Computed values

At the r²SCAN level, ZrAgCd$_{2}$ (P4/mmm, tetragonal) (on the lattice of ZrAgIn2) shows a density of states within about 0.2 eV of the Fermi level of 0.963 states/eV per atom, a mean Fermi velocity of 3.633 10⁵ m/s, a Drude plasma energy (mean over directions) of 4.653 eV, a Drude plasma energy (in the basal plane) of 4.516 eV, a Drude plasma energy (along c) of 4.915 eV and a resistivity times mean free path, ρλ (mean over directions) of 10.09 10⁻¹⁶ Ω m². According to LDA, Cr$_{3}$MnAl$_{2}$ (P4mm, tetragonal) (on the lattice of Cr3MnGa2) has a density of states within about 0.2 eV of the Fermi level of 0.680 states/eV per atom. According to optB88-vdW, BaMgAl$_{3}$ (I$\bar{4}$m2, tetragonal) (+2% uniaxial strain along [100], other dimensions held) has a density of states within about 0.2 eV of the Fermi level of 0.372 states/eV per atom, an energy relative to the unstrained cell of 2.503 meV/atom and a uniaxial stress, positive in tension of 1.514 GPa. According to PBEsol, Heusler TiFe$_{2}$Sn (+5.4% shear strain between [001] and [110]) has a density of states within about 0.2 eV of the Fermi level of 0.260 states/eV per atom, a mean Fermi velocity of 1.568 10⁵ m/s, an energy relative to the unstrained cell of 14.37 meV/atom and a shear stress of 6.428 GPa. According to PBEsol, InMg5 (P4/mmm) has a density of states within about 0.2 eV of the Fermi level of 0.415 states/eV per atom, a Drude plasma energy (mean over directions) of 8.018 eV, a Drude plasma energy (in the basal plane) of 8.256 eV, a Drude plasma energy (along c) of 7.519 eV, a resistivity times mean free path, ρλ (mean over directions) of 9.014 10⁻¹⁶ Ω m² and a resistivity times mean free path, ρλ (in the basal plane) of 8.630 10⁻¹⁶ Ω m². According to PBEsol, CuAl2-type Ta$_{2}$Ni (I4/mcm, tetragonal) (+1.5% biaxial strain in the (001) plane) has a density of states within about 0.2 eV of the Fermi level of 0.974 states/eV per atom, an energy relative to the unstrained cell of 9.190 meV/atom and a mean in-plane stress, positive in tension of 6.300 GPa. At the r2SCAN+D3(BJ) level, Pd3TeS3Se2 (Cm) (on the lattice of Pt3TeS3Se2) shows a density of states within about 0.2 eV of the Fermi level of 0.361 states/eV per atom. At the SCAN level, WFe$_{2}$Ni (P4/mmm, tetragonal) shows a density of states within about 0.2 eV of the Fermi level of 0.483 states/eV per atom, a mean Fermi velocity of 3.874 10⁵ m/s, a spin polarisation near the Fermi level of -50.28 % and a largest spin moment on one atom of 1.683 μB. At the SG4 level, ordered Nb$_{3}$Mo$_{0.5}$W$_{1.5}$ (Amm2, orthorhombic) shows a density of states within about 0.2 eV of the Fermi level of 0.797 states/eV per atom. At the HSE06+D3(BJ) level, Pt2Se3Te (P3m1) (-2% uniaxial strain along [1-100]) shows a density of states within about 0.2 eV of the Fermi level of 0.212 states/eV per atom, an energy relative to the unstrained cell of 3.790 meV/atom and a uniaxial stress, positive in tension of -2.968 GPa. According to MS-B86bl, A15 Cr$_{3}$Pt (Pm$\bar{3}$n, cubic) (at 1.5 GPa) has a density of states within about 0.2 eV of the Fermi level of 1.437 states/eV per atom. According to PBEsol, Au2Cu3 (R-3m) has a density of states within about 0.2 eV of the Fermi level of 0.308 states/eV per atom, a shear modulus (Hill average) of 44.61 GPa, a Young's modulus (Hill average) of 121.9 GPa, an elastic constant C11 of 213.6 GPa, an elastic constant C12 of 118.7 GPa and an elastic constant C13 of 110.5 GPa. According to HSE06, SrNi$_{2}$Si$_{2}$ (I4/mmm, tetragonal) (-1.2% biaxial strain in the (001) plane) has a density of states within about 0.2 eV of the Fermi level of 0.417 states/eV per atom, an energy relative to the unstrained cell of 3.330 meV/atom and a mean in-plane stress, positive in tension of -2.283 GPa. At the rMS-RPBEl level, Mo$_{2}$ZrN (Cmmm, orthorhombic) shows a density of states within about 0.2 eV of the Fermi level of 0.820 states/eV per atom and a mean Fermi velocity of 3.339 10⁵ m/s. According to BEEF-vdW, ZnSi3 (P-6m2) has a density of states within about 0.2 eV of the Fermi level of 0.381 states/eV per atom, a mean Fermi velocity of 11.43 10⁵ m/s, a Drude plasma energy (mean over directions) of 12.45 eV, a Drude plasma energy (in the basal plane) of 13.18 eV, a Drude plasma energy (along c) of 10.83 eV and a resistivity times mean free path, ρλ (mean over directions) of 4.792 10⁻¹⁶ Ω m². At the SCAN+rVV10 level, HfMoS$_{3}$Te (P3m1, trigonal) (at 4 GPa) shows a density of states within about 0.2 eV of the Fermi level of 0.655 states/eV per atom.